Formula & Space group & Case & Theory & Remark & Result \\
\hline
Al₂GeO₄F₂ & Pnma & sulfur on the fluorine site, at the chemical potential limit most favorable to the defect & r2SCAN with HSE06 band edges & further charges may be stable & formation energy with Fermi level at valence band top (charge +2) -0.24 eV \\
Ruddlesden-Popper Sr2SnO4 & I4/mmm & Al on Sn's site, in the growth that favours it most & r2SCAN with HSE06 band edges & further charges may be stable & formation energy with Fermi level at valence band top (charge 0) 0.93 eV \\
Mg₃WN₄ & Pmn2₁ & tungsten on the nitrogen site, 2a site at x = 0, y = 0.83, z = 0.14, growth conditions giving the lowest defect formation energy & r2SCAN with HSE06 band edges & further charges may be stable & formation energy with Fermi level at valence band top (charge +2) 2.54 eV \\
collinsite (Ca₂Mg(PO₄)₂·2H₂O) & - & native hydrogen interstitial, at the chemical potential limit most favorable to the defect & r2SCAN with HSE06 band edges & - & formation energy with Fermi level at valence band top (charge -1) 6.91 eV \\
perovskite CaHfS₃ & - & manganese on the hafnium site, at the chemical potential limit most favorable to the defect & r2SCAN with HSE06 band edges & further charges may be stable & formation energy with Fermi level at valence band top (charge +1) 1.48 eV; formation energy with Fermi level at valence band top (charge 0) 1.21 eV \\
InNbO₄ & P2/c & vanadium on the niobium site, at the chemical potential limit most favorable to the defect & r2SCAN with HSE06 band edges & - & formation energy with Fermi level at valence band top (charge +4) -2.49 eV; formation energy with Fermi level at valence band top (charge +3) -1.99 eV; formation energy with Fermi level at valence band top (charge +2) -1.41 eV; formation energy with Fermi level at valence band top (charge 0) 0.51 eV; formation energy with Fermi level at valence band top (charge -1) 3.88 eV; formation energy with Fermi level at valence band top (charge -2) 7.98 eV \\
MgAu₂F₈ & P2₁/c & lithium on the magnesium site, at the chemical potential limit most favorable to the defect & r2SCAN with HSE06 band edges & further charges may be stable & formation energy with Fermi level at valence band top (charge 0) 0.79 eV \\
hexagonal antiperovskite Ba3SbN & P63/mmc & interstitial Ba, in the growth that favours it most & r2SCAN+rVV10 with HSE06 band edges & - & formation energy with Fermi level at valence band top (charge +2) 1.16 eV; formation energy with Fermi level at valence band top (charge +1) 1.95 eV \\
Ca₂TiO₄ & Pnma & niobium on the titanium site, at the chemical potential limit most favorable to the defect & r2SCAN with HSE06 band edges & - & formation energy with Fermi level at valence band top (charge +1) -3.45 eV; formation energy with Fermi level at valence band top (charge 0) 1.41 eV; formation energy with Fermi level at valence band top (charge -1) 7.04 eV \\
SrBi2Nb2O9 & Cmc21 & Nb vacancy, in the growth that favours it most & r2SCAN with HSE06 band edges & - & formation energy with Fermi level at valence band top (charge +1) 4.60 eV; formation energy with Fermi level at valence band top (charge 0) 5.37 eV; formation energy with Fermi level at valence band top (charge -1) 6.71 eV; formation energy with Fermi level at valence band top (charge -2) 8.50 eV; formation energy with Fermi level at valence band top (charge -4) 12.59 eV; formation energy with Fermi level at valence band top (charge -5) 13.89 eV \\
LiGaW₂O₈ & P2/c & nitrogen on the oxygen site, Wyckoff position 4g (0.39, 0.12, 0.91), chemical potential limit giving the lowest defect formation energy & r2SCAN with HSE06 band edges & - & formation energy with Fermi level at valence band top (charge +2) -0.27 eV \\
ZnSnF₆ & R3̄ & aluminum on the tin site, at the chemical potential limit most favorable to the defect & r2SCAN with HSE06 band edges & further charges may be stable & formation energy with Fermi level at valence band top (charge 0) 1.33 eV \\
Ca₂LaNbO₆ & R3 & zirconium on the lanthanum site, at the chemical potential limit most favorable to the defect & r2SCAN with HSE06 band edges & further charges may be stable & formation energy with Fermi level at valence band top (charge 0) 0.88 eV \\
Ca₄SiN₄ & P2₁/c & native silicon interstitial, at the chemical potential limit most favorable to the defect & r2SCAN with HSE06 band edges & further charges may be stable & formation energy with Fermi level at valence band top (charge +4) -1.04 eV; formation energy with Fermi level at valence band top (charge +3) -0.65 eV; formation energy with Fermi level at valence band top (charge +2) 0.72 eV \\
bixbyite In₂O₃ & Ia3̄ & chlorine on the oxygen site, at the chemical potential limit most favorable to the defect & r2SCAN with HSE06 band edges & further charges may be stable & formation energy with Fermi level at valence band top (charge +1) -1.12 eV \\
ZnInAlO₄ & Cmcm & indium on the aluminum site, at the chemical potential limit most favorable to the defect & r2SCAN with HSE06 band edges & - & formation energy with Fermi level at valence band top (charge 0) 0.67 eV \\
Ba₂ZnO₃ & C2/c & barium on the zinc site, at the chemical potential limit most favorable to the defect & r2SCAN with HSE06 band edges & further charges may be stable & formation energy with Fermi level at valence band top (charge 0) 2.35 eV \\
MgCd3Se4 & P-43m & interstitial Cd, in the growth that favours it most & r2SCAN+rVV10 with HSE06 band edges & further charges may be stable & formation energy with Fermi level at valence band top (charge +2) -1.60 eV; formation energy with Fermi level at valence band top (charge +1) 0.34 eV; formation energy with Fermi level at valence band top (charge 0) 2.35 eV \\
SrCuSF & P4/nmm & vanadium on the copper site, at the chemical potential limit most favorable to the defect & r2SCAN with HSE06 band edges & further charges may be stable & formation energy with Fermi level at valence band top (charge +2) 0.70 eV \\
tetragonal SrHfO₃ & I4/mcm & native oxygen interstitial, at the chemical potential limit most favorable to the defect & r2SCAN with HSE06 band edges & The perfect crystal gains by a distortion that a defect or a carrier set off in another calculation, so it is probably unstable at 0 K, and these numbers are for the undistorted form & formation energy with Fermi level at valence band top (charge +2) 1.02 eV \\
Na₄GeO₄ & P1̄ & nickel on the germanium site, at the chemical potential limit most favorable to the defect & r2SCAN with HSE06 band edges & - & formation energy with Fermi level at valence band top (charge 0) 0.35 eV \\
CdZnO₂ & Pna2₁ & fluorine on the oxygen site, 4a site at x = 0.06, y = 0.61, z = 0.36, growth conditions giving the lowest defect formation energy & r2SCAN with HSE06 band edges & further charges may be stable; Its formation energy is below zero at every Fermi level, so either the crystal takes up this defect in bulk, or a competing phase that would limit it isn't listed & formation energy with Fermi level at valence band top (charge 0) -0.13 eV \\
R-Nb2O5 & C2/m & W on Nb's site, in the growth that favours it most & r2SCAN with HSE06 band edges & further charges may be stable & formation energy with Fermi level at valence band top (charge +1) -2.38 eV; formation energy with Fermi level at valence band top (charge 0) 0.80 eV; formation energy with Fermi level at valence band top (charge -1) 5.07 eV \\
Mg₂PN₃ & Cmc2₁ & oxygen on the nitrogen site, 8b site (0.14, 0.2, 0.55), under growth conditions most favorable to the defect & r2SCAN with HSE06 band edges & - & formation energy with Fermi level at valence band top (charge +1) -1.28 eV \\